{"compound": "amorphous 2:1:3 indium-gallium-zinc oxide", "system": "O atom (bonded to 1 In and 3 Zn; to 1 In and 2 Zn without the defect; 2.76 Å from the defect) at an O vacancy holding one H (charge +1; as H on metal; the missing O was bonded to 1 In, 1 Ga and 2 Zn; nearest metals Zn at 1.8 Å, Zn at 1.9 Å, In at 2.2 Å, Ga at 2.3 Å and Zn at 3.4 Å)", "method": "r2SCAN", "remark": "not checked against measurements; a learned potential made the glass; without the cell's charged background, about 0.2 eV higher per unit of positive charge; with the core hole its sign may differ", "O 1s binding energy shift without final-state effects, relative to the O average in the defect-free film [eV]": -0.44, "initial-state O 1s core-level binding energy shift relative to the same atom in the defect-free structure [eV]": 0.34}